Simulation summary

When [Ce(C5H7O2)(H2O)6]²⁺ in aqueous solution (dodecahedral, doublet, ligand bound by 2 carbonyl O; ligand, in any protonation state: acetylacetonate) is calculated with B3LYP-D4/C-PCM with 12 explicit outer waters, the mean bond length from Ce to the ligand's carbonyl O is 2.452 Å, the mean Ce–O(aqua) distance is 2.604 Å, the number of hydrogen bonds donated to outer-sphere water molecules is 11 and the number of H-bonds accepted by the solute from the outer waters is 5.